{"compound": "film of cubic Ti₃InN (100) on tetragonal SnO (001)", "method": "r2SCAN+rVV10", "minimum distance across the interface d_min [Å]": 2.87, "interfacial dipole energy [eV]": 0.37}
{"compound": "ZrSi/Si (001) Schottky junction, with Hf segregation", "method": "r2SCAN with HSE06 band edges", "remark": "this method failed its lab check", "Ec − EF at the interface [eV]": 0.44, "EF − Ev at the interface [eV]": 0.67}
{"compound": "WNi₄/AlGaN₂ (0001̄) Schottky junction", "method": "r2SCAN", "γ_int [J m⁻²]": 2.61}
{"compound": "PdH on SiGe(001)", "method": "r2SCAN with HSE06 band edges", "remark": "this method failed its lab check", "Ec − EF at the interface [eV]": 0.73, "EF − Ev at the interface [eV]": 0.30}
{"compound": "film of orthorhombic AgCu₂PS₄ (110) on tetragonal ScVO₄ (110)", "method": "r2SCAN+rVV10", "work of interfacial separation [J m⁻²]": 0.35, "minimum distance across the interface d_min [Å]": 2.11, "interfacial dipole energy [eV]": -0.04}
{"compound": "film of tetragonal ZrSiSe (001) on orthorhombic CaSnO₃ (010)", "method": "r2SCAN+rVV10", "minimum distance across the interface d_min [Å]": 2.87, "interfacial dipole energy [eV]": -0.24}
{"compound": "film of hexagonal Pm (0001) on rhombohedral Bi₂Te₃ (0001)", "method": "r2SCAN+rVV10", "remark": "this method failed a lab check: work of separation", "work of interfacial separation [J m⁻²]": 1.77}
{"compound": "film of cubic BeSe (110) on trigonal Rb₂PtC₂ (101̄0)", "method": "r2SCAN+rVV10", "work of interfacial separation [J m⁻²]": 0.22, "minimum distance across the interface d_min [Å]": 3.50, "interfacial dipole energy [eV]": 1.15}
{"compound": "Ti₂AlC/InGaAs₂ (110) Schottky junction", "method": "r2SCAN with HSE06 band edges", "remark": "this method failed a lab check: a barrier's change between two contacts on one III–V crystal; this method failed a lab check: a barrier's change between two nitrides or other such compounds on Si or Ge", "Ec − EF at the interface [eV]": -0.13, "EF − Ev at the interface [eV]": 0.65}
{"compound": "amorphous BeO on InAs", "method": "r2SCAN", "remark": "a learned potential made the glass; this method failed its lab check", "volumetric mass density of the gate dielectric [g/cm3]": 2.383, "gate dielectric optical permittivity ε_opt": 2.650}
{"compound": "largely disordered AlCd on amorphous ZrO2 with 2 O/nm² between them", "method": "r2SCAN with HSE06 band edges", "remark": "a learned potential made the glass; doubtful", "EF − Ev at the interface [eV]": 4.224}
{"compound": "Au₅Sn/InGaP₂ (110) Schottky junction", "method": "r2SCAN with HSE06 band edges", "remark": "this method failed its lab check", "Ec − EF at the interface [eV]": 1.08, "EF − Ev at the interface [eV]": 0.65}
{"compound": "VGe₂/O-terminated diamond (111) Schottky junction", "method": "r2SCAN", "γ_int [J m⁻²]": -2.45}
{"compound": "tetragonal YSi₂ (001)/monoclinic ZnAs₂ (100)", "method": "r2SCAN+rVV10 with HSE06 band edges", "remark": "this method failed a lab check: a barrier's change between two metals on one substrate", "Ec − EF at the interface [eV]": 0.46, "EF − Ev at the interface [eV]": 0.42}
{"compound": "monolayer MoS₂ on a Pd (111) electrode", "method": "r2SCAN+rVV10", "work of separation without relaxation [J m⁻²]": 1.394, "interface distance d [Å]": 2.259, "contact work function [eV]": 5.334, "vacuum level with the sheet relative to that without it [eV]": -0.227}
{"compound": "cubic Ni₃Ge (111)/orthorhombic Ca₂Ge (100)", "method": "r2SCAN+rVV10 with HSE06 band edges", "remark": "this method failed a lab check: a barrier's change between two metals on one substrate", "Ec − EF at the interface [eV]": 0.49, "EF − Ev at the interface [eV]": 0.21}